Computed values

When an O atom (bonded to 1 Ga and 3 Zn; 2.88 Å from the defect) at an O vacancy holding two H (charge 0; as two H on metals; the missing O was bonded to 2 In and 2 Zn; nearest metals Zn at 2.1 Å, In at 2.2 Å, Zn at 2.6 Å, In at 3.2 Å and Ga at 3.4 Å) in amorphous InGaZnO4 with a low mass density of 5.24 g cm⁻³ is calculated with r²SCAN (remark: not checked against measurements; a learned potential made the glass; includes a lasting rearrangement of the glass; with the core hole its sign may differ), the initial-state O 1s binding energy relative to the average for oxygen in the defect-free film is 0.00 eV and the O 1s BE shift (initial state only, same atom, defective minus pristine) is -0.01 eV.